With r2SCAN, we obtain for ordered PdTe$_{0.5}$Se$_{0.5}$ (space group P$\bar{6}$m2) a net magnetic moment μ of 0.0 Bohr magnetons per atom.

Calculations on AgAuSiTe$_4$Zn (space group I$\bar{4}$) with HSE06+D3 yield a volume of 28 Å³ per atom.